Calculated properties

With r²SCAN, we obtain for Si substituting for B (site 6 of 6) in B2NAs (Pm) (16.7% Si) a mean distance from the doped site to its 4 nearest neighbours of 2.529 Å and a change in volume per atom of 31.52 %. Calculations on Au at the Cd position (Au_Cd) (next to 1 S and 3 Se) in ordered Cd0.5Zn0.5S0.75Se0.25 (P3m1) (site fraction 1/8) with GGA-PBEsol (remark: doubtful) yield a mean distance from the doped site to its 4 nearest neighbours of 2.523 Å. Calculations on Pb at the Ga position (Pb_Ga) (site 1 of 2) in ordered Ga0.5Al0.5N (P3m1) (with 25% lead) with GGA-PBEsol (remark: doubtful) yield a mean distance from the doped site to its 4 nearest neighbours of 2.285 Å. Calculations on Ga substituting for Li in Li3NbS4 (P-43m) (8.33% Ga) with r²SCAN yield a mean distance from the doped site to its 4 nearest neighbours of 2.623 Å and a change in volume per atom of 3.458 %. Calculations on Pb substituting for In in InGaSe2 (P-3m1) (under -1.2% of biaxial strain in the (0001) plane, 25% Pb) with PBE+D3(BJ) yield a mean distance from the doped site to its 4 nearest neighbours of 2.877 Å and a change in volume per atom of 0.307 %. With GGA-PBEsol, we obtain for Pb substituting for Cu in Cu3VSe4 (P-43m) (1 in 12) a mean distance from the doped site to its 4 nearest neighbours of 2.799 Å and a change in volume per atom of 7.659 %. Calculations on Ga at the Sn position (Ga_Sn) in ordered Sn0.25Si0.75 (P3m1) (site fraction 1/9) with r²SCAN (remark: doubtful: two programs disagree under PBEsol) yield a mean distance from the doped site to its 4 nearest neighbours of 2.396 Å. With r²SCAN, we obtain for Ge at the B position (Ge_B) (next to 4 N) in B4N3As (Pmm2) (with 25% germanium) a mean distance from the doped site to its 4 nearest neighbours of 2.303 Å and a change in volume per atom of 49.29 %.